Computed values

crystal & symmetry & case & method & remark & apparent carrier density from the size of the mean Hall coefficient at 295 K [×10²² cm⁻³] & Hall mobility at 295 K per nm of mean free path [cm²/(V s)] \\
\hline
Cu3Al & Pmmn, No. 59 & structure optimized with r2SCAN, axes chosen so that b > c > a & r2SCAN + Boltzmann transport with a constant mean free path & this method missed its lab check & 13.0 & 0.626 \\
Al5Mo & R-3c, No. 167 & r2SCAN-relaxed structure & PBEsol + Boltzmann transport with a constant mean free path & the same calculation in r2SCAN missed its lab check & 1.67 & 1.74 \\
Sr2Rh5B4 & Fmmm & r2SCAN structure, axes a < b < c & r2SCAN with spin–orbit coupling + Boltzmann transport with a constant mean free path & the same calculation in r2SCAN missed its lab check & 1.39 & 2.30 \\
LuPdAl & P-62m & r2SCAN structure & r2SCAN with spin–orbit coupling + Boltzmann transport with a constant mean free path & the same calculation in r2SCAN missed its lab check; so anisotropic that a polycrystal's value can lie far from the mean & 9.00 & 0.556 \\
A15 Ta3Sb & - & r2SCAN-relaxed structure & r2SCAN with spin–orbit coupling + Boltzmann transport with a constant mean free path & the same calculation in r2SCAN missed its lab check & 0.732 & 1.76 \\
W5Si3 & I4/mcm, No. 140 & r2SCAN-relaxed structure & HSE06 + Boltzmann transport with a constant mean free path & the same calculation in r2SCAN missed its lab check & 1.97 & 1.88 \\
Hf6PtAl2 & P-62m, No. 189 & r2SCAN-relaxed structure & PBEsol + Boltzmann transport with a constant mean free path & the same calculation in r2SCAN missed its lab check; so anisotropic that a polycrystal's value can lie far from the mean & 1.83 & 2.49 \\
YNiSi & Pnma, No. 62 & r2SCAN-relaxed structure, b < a < c & PBEsol + Boltzmann transport with a constant mean free path & the same calculation in r2SCAN missed its lab check; so anisotropic that a polycrystal's value can lie far from the mean & 3.03 & 1.31 \\